crystal, symmetry, theory, remark, result
TaVSi2As2, P4mm, PET-OMAD-S (machine-learned potential), -, Hill-averaged shear modulus GH 106.0 GPa; Young's modulus E in the Hill approximation 259.2 GPa; c11 256.3 GPa; c12 113.6 GPa; c13 89.27 GPa; c33 308.5 GPa
AgAu4Ti, #12, r²SCAN, -, Hill-averaged shear modulus GH 30.58 GPa; Young's modulus E in the Hill approximation 85.57 GPa; VRH Poisson's ratio 0.399; vL (polycrystal) 3.463 km/s; transverse wave speed cT in a polycrystalline solid 1.420 km/s; Debye temperature (elastic) 185.3 K
GeMg3N3, #148, PET-MAD-S 1.6 (machine-learned potential), -, Hill-averaged shear modulus GH 61.59 GPa; Young's modulus E in the Hill approximation 135.4 GPa; c11 185.1 GPa; c12 23.16 GPa; c13 4.11 GPa; c33 101.0 GPa
Cd3S2Te3Zn2, #44, GGA-PBEsol, -, "Hill-averaged shear modulus GH 19.13 GPa; Young's modulus E in the Hill approximation 51.07 GPa; maximum phonon frequency at Γ (simulation cell) 292.2 cm-1; E_mix (ref. Cd5S2Te3 and Zn5S2Te3, both Imm2) -2.610 meV/atom; VRH Poisson's ratio 0.335; vL (polycrystal) 3.738 km/s"
CaSc2Te3, P-3m1, SevenNet-l3i5 (machine-learned potential), -, Hill-averaged shear modulus GH 23.52 GPa; Young's modulus E in the Hill approximation 61.26 GPa; c11 79.92 GPa; c12 32.17 GPa; c13 40.77 GPa; c33 78.88 GPa
C5HfSi2W2, #160, PET-OMat-S (machine-learned potential), -, Hill-averaged shear modulus GH 59.08 GPa; Young's modulus E in the Hill approximation 160.9 GPa; c11 300.6 GPa; c12 130.9 GPa; c13 127.5 GPa; c33 384.9 GPa
AlBr4HgSnTl, #8, PET-MAD-S 1.6 (machine-learned potential), doubtful: it relaxed to a cell whose proportions differ from the given one's by over 8%, "Hill-averaged shear modulus GH 6.75 GPa; Young's modulus E in the Hill approximation 17.52 GPa; maximum phonon frequency at Γ (simulation cell) 187.3 cm-1; E_mix (ref. HgTl2SnBr4 and HgAl2SnBr4, both C2/m) 13.53 meV/atom; VRH Poisson's ratio 0.298; vL (polycrystal) 2.050 km/s"
Mo5Nb2V, #139, PET-OMAD-S (machine-learned potential), -, Hill-averaged shear modulus GH 71.67 GPa; Young's modulus E in the Hill approximation 194.0 GPa; c11 366.8 GPa; c12 149.2 GPa; c13 147.4 GPa; c33 365.6 GPa